We ran PBEsol on Si: silicon with 2 Cu and 1 H added, in charge state −1, structure 11902f and found that its E − E_start is 0.45 eV.